Computed values

At the RPBE on rescaled r2SCAN geometries level, a freestanding 0.58-nm-diameter nanowire oriented along the [110] direction of tetragonal tungsten silicide [I4/mmm] (modeled as a periodic W₃Si₆ cell of 9 atoms) (remark: not checked against measurements; partly reconstructed from the ideal cut) shows an excess energy with respect to bulk at 0 K of 1.122 eV atom⁻¹ and an energy relative to bulk, normalised to the nominal surface area (T = 0 K) of 1.91 J/m^2.
According to RPBE on rescaled r2SCAN geometries, a free-standing 0.4 nm thick (010) film of Ru2Si [Pnma] (2 atomic layers) (remark: not checked against measurements) has an excess energy with respect to bulk at 0 K of 0.836 eV atom⁻¹ and an energy relative to bulk, normalised to the nominal surface area (T = 0 K) of 2.02 J/m^2.
At the PBEsol on rescaled r2SCAN geometries level, a freestanding 0.8-nm-diameter nanowire oriented along the [0001] direction of hexagonal ruthenium metal [P6₃/mmc] (16 atoms/cell) (remark: not checked against measurements) shows an excess energy with respect to bulk at 0 K of 1.601 eV atom⁻¹ and an energy relative to bulk, normalised to the nominal surface area (T = 0 K) of 3.85 J/m^2.
According to DFT-PBEsol, a free-standing 1.8 nm thick (111) film of Co [Fm-3m] (9 atomic layers) (remark: not checked against measurements) has an excess energy with respect to bulk at 0 K of 0.178 eV atom⁻¹ and an energy relative to bulk, normalised to the nominal surface area (T = 0 K) of 2.47 J/m^2.
At the DFT-r2SCAN level, a freestanding 0.62-nm-diameter nanowire oriented along the [100] direction of orthorhombic iridium monosilicide [Pnma] (modeled as a periodic Ir₆Si₆ cell of 12 atoms) (remark: not checked against measurements; magnetic here, unlike the bulk, perhaps spuriously) shows an excess energy with respect to bulk at 0 K of 1.314 eV atom⁻¹ and an energy relative to bulk, normalised to the nominal surface area (T = 0 K) of 2.32 J/m^2.
At the RPBE on rescaled r2SCAN geometries level, a freestanding (100) thin film (t = 1.73 nm) of cubic molybdenum [Im-3m] (number of atomic layers N = 11) (remark: not checked against measurements) shows an excess energy with respect to bulk at 0 K of 0.346 eV atom⁻¹ and an energy relative to bulk, normalised to the nominal surface area (T = 0 K) of 3.02 J/m^2.
According to RPBE on rescaled r2SCAN geometries, a freestanding (110) thin film (t = 2.35 nm) of cubic niobium metal [Im-3m] (number of atomic layers N = 10) (remark: not checked against measurements) has an excess energy with respect to bulk at 0 K of 0.189 eV atom⁻¹ and an energy relative to bulk, normalised to the nominal surface area (T = 0 K) of 1.92 J/m^2.
At the DFT-r2SCAN level, a freestanding 1.68-nm-diameter nanowire oriented along the [100] direction of cubic copper [Fm-3m] (69 atoms/cell) (remark: not checked against measurements) shows an excess energy with respect to bulk at 0 K of 0.319 eV atom⁻¹ and an energy relative to bulk, normalised to the nominal surface area (T = 0 K) of 1.88 J/m^2.
At the DFT-r2SCAN level, a free-standing 0.67 nm thick (110) film of W [Im-3m] (3 atomic layers) (remark: not checked against measurements) shows an excess energy with respect to bulk at 0 K of 1.069 eV atom⁻¹ and an energy relative to bulk, normalised to the nominal surface area (T = 0 K) of 3.61 J/m^2.
At the RPBE on rescaled r2SCAN geometries level, a freestanding 1.31-nm-diameter nanowire oriented along the [111] direction of cubic gold [Fm-3m] (55 atoms/cell) (remark: not checked against measurements) shows an excess energy with respect to bulk at 0 K of 0.232 eV atom⁻¹ and an energy relative to bulk, normalised to the nominal surface area (T = 0 K) of 0.67 J/m^2.
At the PBEsol on rescaled r2SCAN geometries level, a freestanding 0.42-nm-diameter nanowire oriented along the [111] direction of cubic trimolybdenum silicide [Pm-3n] (modeled as a periodic Mo₆Si₂ cell of 8 atoms) (remark: not checked against measurements; partly reconstructed from the ideal cut) shows an excess energy with respect to bulk at 0 K of 2.557 eV atom⁻¹ and an energy relative to bulk, normalised to the nominal surface area (T = 0 K) of 2.97 J/m^2.
According to PBEsol on rescaled r2SCAN geometries, a freestanding (111) thin film (t = 0.89 nm) of cubic iridium [Fm-3m] (number of atomic layers N = 4) (remark: not checked against measurements) has an excess energy with respect to bulk at 0 K of 0.522 eV atom⁻¹ and an energy relative to bulk, normalised to the nominal surface area (T = 0 K) of 2.63 J/m^2.
According to PBEsol on rescaled r2SCAN geometries, a freestanding 0.87-nm-diameter nanowire oriented along the [100] direction of cubic Pt-Al compound PtAl [P2₁3] (modeled as a periodic Al₁₀Pt₁₀ cell of 20 atoms) (remark: not checked against measurements) has an excess energy with respect to bulk at 0 K of 0.820 eV atom⁻¹ and an energy relative to bulk, normalised to the nominal surface area (T = 0 K) of 1.98 J/m^2.
According to RPBE on rescaled r2SCAN geometries, a free-standing 0.6 nm diameter [100] nanowire of CuAl2 [I4/mcm] (12 atoms per repeat, as Al8Cu4) (remark: not checked against measurements; partly reconstructed from the ideal cut) has an excess energy with respect to bulk at 0 K of 0.742 eV atom⁻¹ and an energy relative to bulk, normalised to the nominal surface area (T = 0 K) of 1.20 J/m^2.
According to DFT-r2SCAN, a free-standing 0.91 nm diameter [100] nanowire of NiAl [Pm-3m] (16 atoms per repeat, as Al8Ni8) (remark: not checked against measurements; magnetic here, unlike the bulk, perhaps spuriously) has an excess energy with respect to bulk at 0 K of 0.714 eV atom⁻¹ and an energy relative to bulk, normalised to the nominal surface area (T = 0 K) of 2.23 J/m^2.
According to PBEsol on rescaled r2SCAN geometries, a freestanding (110) thin film (t = 2.96 nm) of cubic aluminium [Fm-3m] (number of atomic layers N = 21) (remark: not checked against measurements) has an excess energy with respect to bulk at 0 K of 0.079 eV atom⁻¹ and an energy relative to bulk, normalised to the nominal surface area (T = 0 K) of 1.16 J/m^2.